Calculated properties

| Formula | Space group | Case | Theory | Remark | Result |
|---|---|---|---|---|---|
| cubic Y2O3 | Ia-3 | Ni on Y's site, on the Y site with 6 O neighbours at a mean 2.28 Å, net spin 0 μB at charge +1 and 1 μB at charge 0 | HISS | this method missed its lab check | E(+/0) - E_VBM 1.24 eV; E_CBM - E(+/0) 5.18 eV |
| additional tin atom in the amorphous Zr2Al2O7 matrix | - | most stable site in each amorphous cell, cell-averaged | r2SCAN+rVV10 on r2SCAN geometries | not checked against measurements; a learned potential made the glass; charge or spin leaves the guest in some cells; a charge between them is left out, as it didn't stay on the guest | E(2+/0) - E_VBM 3.19 eV |
| zinc-blende gallium(III) arsenide | - | hafnium on the gallium site, most stable configuration of each charge state | HSE | one charge would lose its carrier to a band | E(+/0) - E_VBM 1.29 eV; pressure coefficient of ε(+1/0) − E_V -6 meV/GPa; pressure coefficient of the depth of the (+1/0) charge transition level below the conduction band edge 123 meV/GPa |
| zinc-blende ZnS | F-43m | interstitial N | r2SCAN with HSE06 band edges | a lower state may be missing; the host's gap may be too narrow | E(+/0) - E_VBM 1.20 eV; E_CBM - E(+/0) 2.17 eV; E(0/−) - E_VBM 2.38 eV; E_CBM - E(0/−) 1.00 eV |
| hexagonal La2O3 | P-3m1 | Fe on La's site, net spin 7 μB at charge +2 and 6 μB at charge +1 | HISS | the host itself traps this carrier about as well; this method missed its lab check | E(2+/+) - E_VBM 1.13 eV; E_CBM - E(2+/+) 4.76 eV |
| β-trisilicon tetranitride | - | complex of carbon on the nitrogen site and boron on the silicon site, N site type: 3 × Si at mean 1.73 Å, spin polarization 1 μB at q = +1 and 0 μB at q = 0 | DD-r2SCAN | - | E(+/0) - E_VBM 1.86 eV; E_CBM - E(+/0) 5.09 eV |
| ordered Ga0.875Al0.125As | F-43m | molybdenum interstitial, chemically ordered alloy | HSE | a lower state may be missing; spin-orbit coupling matters here, and is left out; less sure for a partly filled d or f shell; this method missed its lab check | E(2+/+) - E_VBM 0.36 eV; E_CBM - E(2+/+) 1.13 eV; E(+/0) - E_VBM 0.85 eV; E_CBM - E(+/0) 0.63 eV |
| rhombohedral yttrium oxide fluoride | - | silver interstitial | G0W0 from r2SCAN + r2SCAN relaxation energies | a lower state may be missing; less sure for a partly filled d or f shell; the carriers may be the host's own; a charge may not be stable; the host's gap may be too narrow; not converged with the cell's size; not checked against measurements | E(2+/+) - E_VBM 0.82 eV |
| zinc-blende Si0.5Ge0.5 | - | complex of a germanium monovacancy and gallium on the silicon site, atomically ordered alloy, net magnetization 1 μB/cell (q = 0), 2 μB/cell (q = -1) | r²SCAN | the same atoms are lower as another defect; the spin is unsure; this method missed its lab check | E(0/−) - E_VBM 0.27 eV; E_CBM - E(0/−) 0.50 eV |
| zinc-blende CdTe | F-43m | Hf on Cd's site | DD-RSH-CAM | spin-orbit coupling matters here, and is left out; less sure for a partly filled d or f shell | E(2+/+) - E_VBM 1.33 eV; E_CBM - E(2+/+) 0.63 eV; E(+/0) - E_VBM 1.92 eV; E_CBM - E(+/0) 0.04 eV |
| ordered In0.125Al0.875N | Cm | cadmium on the aluminum site, alloy with ordered site occupancy, 2a crystallographic site with 4 adjacent nitrogen atoms, 1.91 Å away on average | HSE | the host's gap may be too narrow; not checked against measurements | E(+/0) - E_VBM 0.16 eV; E_CBM - E(+/0) 4.38 eV |
| Co_W–H_ad complex in free-standing monolayer 2H-WSe2 | - | - | HSE | such values missed their lab check | E(+/0) - E_VBM 0.32 eV; E_CBM - E(+/0) 1.76 eV; absolute (+1/0) transition level (vacuum level = 0) -5.16 eV; E(0/−) - E_VBM 1.29 eV; E_CBM - E(0/−) 0.78 eV; absolute (0/-1) transition level (vacuum level = 0) -4.18 eV |
| cubic aluminium phosphide | - | platinum on the aluminum site | r2SCAN with HSE06 band edges | spin-orbit coupling matters here, and is left out; less sure for a partly filled d or f shell | E(+/0) - E_VBM 0.87 eV; E_CBM - E(+/0) 1.42 eV; E(0/−) - E_VBM 1.31 eV; E_CBM - E(0/−) 0.97 eV |
| ordered Ga0.75Al0.25P | P-43m | rhenium on the aluminum site, chemically ordered alloy | DD-RSH-CAM | spin-orbit coupling matters here, and is left out; less sure for a partly filled d or f shell; a charge may not be stable | E(2+/+) - E_VBM 0.16 eV; E_CBM - E(2+/+) 2.22 eV |
| Si2CN4 (silicon carbodiimide nitride) | Aea2 | tantalum on the silicon site | G0W0 from r2SCAN + r2SCAN relaxation energies | spin-orbit coupling matters here, and is left out; less sure for a partly filled d or f shell; the carriers may be the host's own; a charge may not be stable; the host's gap may be too narrow; not converged with the cell's size; not checked against measurements | E(−/2−) - E_VBM 5.43 eV |
| rhombohedral lanthanum aluminum oxide | R-3c | complex of an oxygen monovacancy and calcium on the lanthanum site, most stable configuration of each charge state | HSE | the pair may not be bound; its two charges lie on unlike sites or axes; not checked against measurements | E(0/−) - E_VBM 4.13 eV |
| ordered AlSb0.5As0.5 | P-4m2 | potassium interstitial, chemically ordered alloy | r2SCAN+rVV10 with HSE06 band edges + a hydrogenic model with r2SCAN's band mass | a lower state may be missing; spin-orbit coupling matters here, and is left out | E(+/0) - E_VBM 1.31 eV; E_CBM - E(+/0) 0.02 eV |
| inverse spinel dizinc stannate | P4122 | tungsten interstitial | r2SCAN with HSE06 band edges | a lower state may be missing; the guest may have taken a host atom's site; spin-orbit coupling matters here, and is left out; less sure for a partly filled d or f shell; an unsure finite-size correction; the host's gap may be too narrow | E(6+/5+) - E_VBM 0.85 eV; E_CBM - E(6+/5+) 2.42 eV |
| HfSiO4 (hafnium orthosilicate) | I41/amd | complex of a hafnium monovacancy and antisite silicon on the hafnium sublattice, most stable configuration of each charge state | HSE | not checked against measurements | E(0/−) - E_VBM 1.24 eV; pressure coefficient of ε(0/-1) − E_V 8 meV/GPa; pressure coefficient of the depth of the (0/-1) charge transition level below the conduction band edge 16 meV/GPa |
| alpha-quartz silicon dioxide | - | complex of an oxygen monovacancy and magnesium on the silicon site, total magnetic moment 1 μB for q = +1 and 0 μB for q = 0 | r²SCAN | this method missed its lab check | E(+/0) - E_VBM 0.73 eV; E_CBM - E(+/0) 5.88 eV |
| monoclinic gallia | - | complex of chlorine on the oxygen site and beryllium on the gallium site, most stable configuration of each charge state | DD-r2SCAN | the spin is unsure; not checked against measurements | E(2+/+) - E_VBM 0.78 eV; pressure coefficient of ε(+2/+1) − E_V 5 meV/GPa; pressure coefficient of the depth of the (+2/+1) charge transition level below the conduction band edge 40 meV/GPa |
| ordered ZnSe0.25S0.75 | P-43m | tantalum on the zinc site, chemically ordered alloy | DD-RSH-CAM | spin-orbit coupling matters here, and is left out; less sure for a partly filled d or f shell | E(0/−) - E_VBM 3.45 eV; E_CBM - E(0/−) 0.26 eV |
| vanadium on Mo's site beside O on Se's site in free-standing monolayer 2H-MoSe2 | - | - | dielectric-dependent range-separated hybrid r2SCAN | such values missed their lab check | E(0/−) - E_VBM 1.01 eV; E_CBM - E(0/−) 1.43 eV; absolute (0/-1) transition level (vacuum level = 0) -4.98 eV |
| InGaZnO4 (indium gallium zinc oxide) | P2/m | complex of a gallium monovacancy and hafnium on the indium site, cation-ordered structure, In site coordinated by 6 O, average distance 2.19 Å, total magnetic moment 1 μB for q = -1 and 0 μB for q = -2 | HSE | - | E(−/2−) - E_VBM 1.41 eV; E_CBM - E(−/2−) 1.61 eV |